Computed values

C5H3Br2N (Fmm2) by GW (G0W0 from r2SCAN) => calculated minimum direct band gap 6.320 eV
CdPb5S2Se4 (P1), on the lattice of CdHg5S2Se4 by DFT-HSE06 => calculated minimum direct band gap 1.067 eV
Ga3InP3As (#160) by M05 => calculated minimum direct band gap 1.890 eV
K4AuCuAsP (Cm), at 1 GPa by HSE12 => calculated minimum direct band gap 2.048 eV
SnSr4GeO8 (#65) by M06-2X => calculated minimum direct band gap 8.000 eV
WSTe (#8) by HSEsol => calculated minimum direct band gap 1.063 eV
HfSn2TiS8 (C2/m), +3.6% biaxial strain in the (001) plane by DFT-HSE06 => calculated minimum direct band gap 0.649 eV, energy relative to the unstrained structure 17.16 meV per atom, mean in-plane stress σ_∥ (positive = tensile) 3.326 GPa
TaSrH7 (#11), pressurized to 9 GPa by DFT-r2SCAN => calculated minimum direct band gap 1.554 eV
Ga2GeO5 (#58), pressurized to 20 GPa by DFT-HSE06 => calculated minimum direct band gap 5.054 eV
AlScY2N4 (#47) by EV93 => calculated minimum direct band gap 0.624 eV
Bi4Ca4O8IBr3 (#8), (010)-plane biaxial strain: -1% by DFT-HSE06 => calculated minimum direct band gap 4.372 eV
InN (#136), (001)-plane biaxial strain: -1% by B3PW91 => calculated minimum direct band gap 1.138 eV; vs experiment: unstrained InN (wurtzite, P63mc): band gap = 0.7 eV (298 K, approximate)
Al2In2As3Sb (#42) by HSE03 => calculated minimum direct band gap 1.000 eV, reciprocal of the direction-averaged inverse hole effective mass 0.151 m_0
monoclinic benzene (C6H6), (001)-plane biaxial strain: +3% by HSE06+D3 => calculated minimum direct band gap 5.413 eV, energy relative to the unstrained structure 0.174 meV per atom, mean in-plane stress σ_∥ (positive = tensile) 0.279 GPa
HgZn2S2Te (#8), constrained to the Cd2HgS2Te lattice by TASK => calculated minimum direct band gap 1.224 eV
Xe (#225) by TASK => calculated minimum direct band gap 10.01 eV; vs experiment: Xe (solid, Fm-3m): band gap = 9.3 eV (55 K)